Calculated properties

We ran r2SCAN on HSE06 geometries on the O interstitial (O_i) in β-Si3N4 (charge +1, spin 1/2, about C1 symmetry, nucleus: N with 1 O at 1.30 Å and 2 Si at 1.80 Å, with the most spin) and found that its quadrupole coupling eQVzz/h of ¹⁴N is 4.63 MHz and its net spin on the atom (in its Voronoi cell) is 0.539 electrons.